DFT results

WMo2Te6 (Cmcm, no. 63) by HSE06 with spin-orbit coupling -> Rashba contribution to the spin texture at the conduction band edge (HSE06) 0.00 %, valence-band-edge valley splitting calculated with HSE06 0.000 meV, Eg^dir − Eg (HSE06+SOC) 0.09 eV
CuAu7(SeO3)8 (P-1, no. 2) by HSE06 with spin-orbit coupling -> Rashba contribution to the spin texture at the conduction band edge (HSE06) 0.00 %, valence-band-edge valley splitting calculated with HSE06 0.000 meV, Eg^dir − Eg (HSE06+SOC) 0.02 eV